Computed values

Y4Al2O (I4/mmm) by r2SCAN+rVV10 => shear modulus μ 41 GPa, E 104 GPa